At the HSE06+BSE level, CsK2AsO4 in I-42m (at 5 GPa) shows a ground-state direct-exciton binding energy of 1.138 eV and a refractive index at 589 nm including excitonic effects of 1.759.